Calculated properties

Compound & Symmetry & Case & Theory & Remark & Result \\
\hline
HfTaB4 & P6/mmm & - & PBEsol & - & density of electronic states g(E) within roughly 0.2 eV on either side of the Fermi level 0.210 states/eV per atom; Voigt–Reuss–Hill shear modulus 237.7 GPa; Hill-averaged Young's modulus 561.1 GPa; elastic stiffness coefficient c$_{11}$ 622.2 GPa; elastic stiffness coefficient c$_{12}$ 110.9 GPa; elastic stiffness coefficient c$_{13}$ 172.7 GPa \\
RbMg4P3 & P4/mmm & - & HSE06 & - & m$_{e}$* 0.37 m0 \\
Ir1 Mg1 Rh1 Sc1 & F$\bar{4}$3m, No. 216 & - & PBEsol+DMFT & - & max. long-lived d moment (PM state) 0.032 μB; largest instantaneous d-shell magnetic moment 1.104 μB; m*/m$_{band}$ 1.037 \\
Ge1 Pt1 Te1 & Pmn2$_{1}$, No. 31 & - & PET-MAD-S 1.6 (machine-learned potential) & - & E$_{form}$ -0.49 eV/atom \\
Al1 In2 Lu1 & P4/mmm, No. 123 & - & HSE12s & doubtful & mean Fermi speed 5.255 10⁵ m/s \\
Al3 As1 N1 P1 & Imm2, No. 44 & biaxial ε$_{∥}$ = -1%, (001) plane & PET-OMat-S (machine-learned potential) & - & strain energy per atom 1.736 meV/atom; mean in-plane stress (negative in compression) -1.472 GPa \\
BaO & P63/m & - & PBEsol & - & volume per atom 31.0 Å^3/atom \\
CuAl2-type Ta2Ni & I4/mcm & -1% biaxial strain in the (100) plane & r2SCAN & without LO-TO splitting & highest phonon wavenumber at q = 0 (without LO–TO splitting) 359 cm⁻¹ \\
C1 Hf2 N2 V2 & Imm2, No. 44 & - & PBEsol & - & Debye temperature Θ$_{D}$ from the average sound velocity 524.0 K \\
Cd1 Pb1 Se3 Sn1 & P3m1, No. 156 & - & CAM-B3LYP & - & volume per atom 27.2 Å^3/atom \\
Nb1 O4 Y1 & P2/c, No. 13 & - & r2SCAN & - & harmonic average of the effective mass of holes over crystal directions 1.778 m0; ΔE (vs. I41/a phase) 0.400 meV/atom \\
Nb1 Ru4 Y3 & P4/mmm, No. 123 & - & PBEsol & - & computed bandgap 0.00 eV \\